DFT results

[DFT-HSE06] rhombohedral BiOF in R3̄m: calculated minimum direct band gap = 4.516 eV [measured: BiOF (P4/nmm): band gap 3.64 eV]
[DFT-HSE06] tetragonal Ag₂AlBSe₄ in I4̄: calculated minimum direct band gap = 2.429 eV
[HSE06+D3(BJ)] orthorhombic TeSe₃O₈ in Ama2, under uniaxial strain of -2% in the [010] direction: calculated minimum direct band gap = 4.879 eV, E_strained − E_unstrained = 0.596 meV/atom, uniaxial stress (tension positive) = -0.658 GPa
[HISS] Sr2SbSnP in P21/m, on the lattice of Sr2SbSnAs: calculated minimum direct band gap = 1.296 eV
[DFT-PBEsol] trigonal AgScS₂ in P3m1: calculated minimum direct band gap = 1.888 eV
[DFT-HSE06] hexagonal LiCdSb in P6₃mc: calculated minimum direct band gap = 0.673 eV
[DFT-HSE06] hexagonal Mg₂ZnS₃ in P6₃/mcm: calculated minimum direct band gap = 3.303 eV
[HISS] Ga4Al3As7 in R3m: calculated minimum direct band gap = 2.226 eV, hole effective mass mh* harmonically averaged over directions = 0.224 m₀
[PBE0] tetragonal K₂SrMgBi₂ in P4̄m2: calculated minimum direct band gap = 1.626 eV, shear modulus (VRH average) = 10.13 GPa, Hill-averaged Young's modulus = 25.70 GPa, C11 = 36.10 GPa, C12 = 9.27 GPa, C13 = 11.19 GPa
[DFT-PBEsol] trigonal Rb₂LiRhBr₆ in P3̄m1, under uniaxial strain of +1% in the [112̄0] direction: calculated minimum direct band gap = 1.424 eV
[LMBJ] In4Se5S in Pm: calculated minimum direct band gap = 1.732 eV
[M06-SX] hexagonal CsY₂TlSe₄ in P6̄m2, under uniaxial strain of -1% in the [0001] direction: calculated minimum direct band gap = 3.050 eV
[HISS] monoclinic RaS₂ in C2/c, +1.6% (001) biaxial strain: calculated minimum direct band gap = 3.495 eV, E_strained − E_unstrained = 2.536 meV/atom, half-trace of the in-plane stress tensor (compression negative) = 0.789 GPa
[DFT-r2SCAN] Cd2Zn4Se4STe in P1: calculated minimum direct band gap = 1.627 eV
[DFT-r2SCAN] inverse spinel Mg₂SnO₄ in Imma: calculated minimum direct band gap = 3.469 eV
[DFT-r2SCAN] monoclinic IrN₂ in P2₁/c, under uniaxial strain of +0.75% in the [100] direction: calculated minimum direct band gap = 1.100 eV
[GW (G0W0@HSE06)] triclinic BaBO₃ in P1, at p = 4.5 GPa: calculated minimum direct band gap = 6.894 eV
[DFT-PBEsol] Cs3TlF4 in R3m, +2% biaxial strain in the (0001) plane: calculated minimum direct band gap = 4.657 eV
[optB88-vdW] tetragonal Li₂N₃Br in P4/mbm: calculated minimum direct band gap = 3.260 eV
[ωB97X] Sc2InYN4 in P4mm: calculated minimum direct band gap = 6.162 eV
[DFT-HSE06] trigonal CdZn₅Se₂Te₄ in P3m1: calculated minimum direct band gap = 1.607 eV
[DFT-r2SCAN] keutschite (AgCu₂AsS₄): calculated minimum direct band gap = 0.405 eV
[DFT-HSE06] monoclinic PbGeSTe in Cm: calculated minimum direct band gap = 0.985 eV, hole effective mass mh* harmonically averaged over directions = 0.294 m₀
[DD-RSH-CAM] B3NP2 in Imm2: calculated minimum direct band gap = 2.016 eV